| Crystal | Case | Method | Remark | Result |
|---|---|---|---|---|
| gaseous SiMe(NEt2) | name: (diethylamido)(methyl)silicon | ωB97M-V//ωB97X-D3(BJ) | - | ground-state multiplicity 1 |
| gaseous Ni(MeCp)F⁺ | cation of: fluoro(methylcyclopentadienyl)nickel | ωB97M-V//ωB97X-D3(BJ) | spin-contaminated | ground-state multiplicity 2 |
| gaseous SiMe2I⁺ | cation of: iododimethylsilicon | ωB97M-V//ωB97X-D3(BJ) | - | ground-state multiplicity 1 |
| gaseous TaH2Cl⁺ | cation of: chlorodihydridotantalum | ωB97M-V//ωB97X-D3(BJ) | - | ground-state multiplicity 2 |
| gaseous Ag(C5Me5) | - | ωB97M-V//PBE0-D3(BJ) | - | spin multiplicity of the ground state 1 |
| gaseous Fe(CO)3(N2) | name: tricarbonyl(dinitrogen)iron | ωB97M-V//ωB97X-D3(BJ) | - | ground-state multiplicity 3 |
| gaseous IrMe(CO)⁺ | cation of: carbonyl(methyl)iridium | ωB97M-V//ωB97X-D3(BJ) | - | ground-state multiplicity 2 |
| gaseous ReMe3⁺ | cation of: trimethylrhenium | ωB97M-V//ωB97X-D3(BJ) | - | ground-state multiplicity 4 |